Calculated properties

Q: What does DFT-PBEsol give for Cs3RbTlBr5 in P1?
A: The mean distance from Rb to its 6 nearest neighbours is 3.470 Å.

Task: estimate the DFT-PBEsol result for Rb2NaCe3S6 in C2/m.
Answer: mean distance from Rb to its 6 nearest neighbours 3.243 Å and mean distance from Na to its 6 nearest neighbours 3.183 Å